Calculated properties

* MgCo₄Ge₆ (magnesium cobalt germanide) (#121), (001) facet, 4.3 Å film: r²SCAN E_surf 1.6 J/m²
* MgAl₂GeO₆ (#15): PBEsol elastic Debye temperature θ_D 592.0 K